| crystal | case | functional | remark | Gibbs energy rise at 25 °C (between the two points that set ωB97M-V's barrier) [kJ/mol] |
|---|---|---|---|---|
| aqueous cleavage of the Si-O bond of Si(C2H5)(OH)2-OSiH3 (a cluster model of a low-k film or a silane's monolayer) by HF with H3O⁺ | with 3 extra water molecules treated explicitly, 1 mol L⁻¹ preassembled etchant, via an associative pathway | B3LYP-D4/C-PCM | this method missed its lab check | 68.0 |
| aqueous oxidation of the Si-Ge bond of SiH-Ge at a corner of a ten-atom cage cut from silicon and capped with H, as on a (111) face, with Si elsewhere (a cluster model of SiGe) by HO2⁻ | with 3 extra water molecules treated explicitly, 1 mol L⁻¹ etchant, oxidation via a multistep mechanism | B3LYP-D4/C-PCM | this method missed its lab check; ωB97M-V's barriers for Ge and SiGe are far above those from measured etch rates | 58.5 |
| reaction in which HO2⁻ in water oxidizes the silicon–silicon bond of the Si model cluster Si(SiH3)2(OH)-SiH3 | 1 further explicit water, etchant at 1 mol/L, multistep oxidation | B3LYP-D4/C-PCM | this method missed its lab check; with so few waters the separated reactants lie too high, so the etchant seems too reactive | 33.6 |
| aqueous cleavage of the Si-O bond of Si(OH)2-O in the ring Si(OH)2O(Si(OH)2O)2 (a cluster model of strained SiO2) by F⁻ | extra explicit waters: 3, etchant: 1 M, mechanism: associative | B3LYP-D4/C-PCM | this method missed its lab check | 63.4 |
| aqueous Sn(OH)3-OSn(OH)3 + HF reaction (Sn–O cleavage, SnO2 cluster model) | no further explicit waters, etchant at 1 mol/L, a path on which the metal first binds the new group | B3LYP-D4/C-PCM | this method missed its lab check; the metal has fewer neighbors than in many solids, so may react far more easily than its film; the metal may hold too few waters; ωB97M-V's barriers on metals are below measured ones; forms with a further bridge, which can be much lower, were left out | 66.3 |
| Si-Si bond cleavage by aqueous HF in the SiH(GeH3)(SiH3)-SiH3 cluster model of SiGe | extra explicit waters: 3, etchant: 1 M, mechanism: associative | B3LYP-D4/C-PCM | this method missed its lab check | 136.6 |
| splitting of Si(CH3)2(OH)–OSiH3 (a cluster mimicking low-k organosilica) at the Si–O bond by HF and H3O⁺ acting together in water | adduct-free direct pathway, 1 M etchant as a preformed complex, 3 added explicit waters | B3LYP-D4/C-PCM | this method missed its lab check | 93.0 |
| aqueous-phase Ge–H bond breaking by the OH⁻ ion in GeH(GeH3)2-H (a molecular model of germanium) | no further explicit waters, etchant at 1 mol/L, direct path with no adduct | B3LYP-D4/C-PCM | this method missed its lab check; rough, as its top isn't a saddle; with so few waters the separated reactants lie too high, so the etchant seems too reactive; ωB97M-V's barriers for Ge and SiGe are far above those from measured etch rates | 97.0 |
| the aqueous cleavage of the Si-N bond of Si(NH2)3-NHBH2 (a cluster model of SiBN) by HF2⁻ | 3 further explicit waters, etchant at 1 mol/L, associative path | B3LYP-D4/C-PCM | this method missed its lab check; probably overstates the barrier, as another protonated group would leave first; a lower path may exist; ωB97M-V's Si-N barriers are far below those from measured etch rates | 99.2 |
| the aqueous cleavage of the Si-O bond of Si(CH3)2(OH)-OSiH3 (a cluster model of a low-k organosilicate) by HF | 3 further explicit waters, etchant at 1 mol/L, associative path | B3LYP-D4/C-PCM | this method missed its lab check | 89.5 |
| the aqueous cleavage of the Si-O bond of Si(CH3)(OH)2-OSiH3 (a cluster model of a low-k organosilicate) by HF | 3 further explicit waters, etchant at 1 mol/L, associative path | B3LYP-D4/C-PCM | this method missed its lab check | 77.2 |
| H3O⁺-assisted hydrolysis of Si(OH)3–OSi(OH)F2 (a cluster mimicking SiO2) at the Si–O bond in water | extra explicit waters: 3, etchant: 1 M, mechanism: associative | B3LYP-D4/C-PCM | this method missed its lab check; probably too high, as the hydronium must stay beside the bond | 94.1 |
| Ge–O scission by HF(aq) + H3O⁺(aq) in the Ge(OH)2F-OSiH3 cluster representing the oxide of SiGe | with 3 extra water molecules treated explicitly, 1 mol L⁻¹ preassembled etchant, via an associative pathway | B3LYP-D4/C-PCM | this method missed its lab check | 35.8 |
| the aqueous cleavage of the Si-Si bond of Si(OH)3-SiH3 (a cluster model of silicon) by HF | no further explicit waters, etchant at 1 mol/L, direct path with no adduct | B3LYP-D4/C-PCM | this method missed its lab check | 168.9 |
| the aqueous cleavage of the Al-O bond of [Al(OH)3-OSi(OH)3]⁻ (a cluster model of a silicate of Al) by H2O2 (keeping its O-O bond) | 3 further explicit waters, etchant at 1 mol/L, a path on which the metal first binds the new group | B3LYP-D4/C-PCM | this method missed its lab check; the metal has fewer neighbors than in many solids, so may react far more easily than its film; the metal may hold too few waters; ωB97M-V's barriers on metals are below measured ones; forms with a further bridge, which can be much lower, were left out | 78.0 |
| aqueous cleavage of the Si-N bond of Si(NH2)-NH at a corner of the cage Si4(NH)6, whose other corners bear H (a cluster model of silicon nitride) by acid hydrolysis with H3O⁺ | extra explicit waters: 3, etchant: 1 M, mechanism: associative | B3LYP-D4/C-PCM | this method missed its lab check; ωB97M-V's Si-N barriers are far below those from measured etch rates | 28.1 |